* Ge2Sc2SeTe4 (Cm): GGA-PBEsol (remark: doubtful) electron effective mass 0.62 m_0
* delta-MgB₂H₈: r2SCAN+D4 electron effective mass 0.60 m_0
* BaSi₆N₈ (Imm2, orthorhombic): r²SCAN electron effective mass 1.14 m_0
* GeSi₃O₈ (C2, monoclinic), -2% biaxial strain in the (001) plane: RPBE electron effective mass 0.78 m_0
* moissanite-6H (SiC), +1.6% biaxial strain in the (0001) plane, other dimensions held: GGA-PBEsol electron effective mass 0.48 m_0 [measured: unstrained SiC (6H, P63mc): electron mass = 0.69 m_e]
* fluorite TiO₂: r²SCAN electron effective mass 0.83 m_0 [measured: TiO2 (anatase, I41/amd): electron mass = 1 m_e (smallest effective mass, slightly oxygen-deficient)]
* ScPb₂SbO₆ (Imm2, orthorhombic): AM05 electron effective mass 0.37 m_0
* rock-salt MgS (Fm3̄m, cubic): GGA-PBE electron effective mass 0.34 m_0
* ScAlN₂ (R3̄m, rhombohedral), +3% uniaxial strain along [11-20], other dimensions held: AM05 (remark: doubtful) electron effective mass 0.36 m_0
* SnGeO4 (F-43m): PBEsol+U electron effective mass 0.28 m_0
* GaAl₃N₄ (P4̄m2, tetragonal), -3.6% biaxial strain in the (110) plane: TASK electron effective mass 0.36 m_0
* Mg₂H₂GeO₅ (Imm2, orthorhombic): TPSS electron effective mass 0.45 m_0
* NiWO₄ (P2/c, monoclinic): GGA-PBEsol electron effective mass 0.88 m_0
* HfZr₂TiO₈ (P4̄2m, tetragonal), -0.75% biaxial strain in the (001) plane: GGA-PBEsol (remark: doubtful) electron effective mass 2.55 m_0
* MgSiAs2 (Pna21): TPSS electron effective mass 0.39 m_0
* zinc-blende ZnS (F-43m), +0.8% uniaxial strain along [001]: GGA-PBEsol electron effective mass 0.17 m_0 [measured: unstrained ZnS (zincblende, F-43m): electron mass = 0.34 m_e (average mass at zone centre)]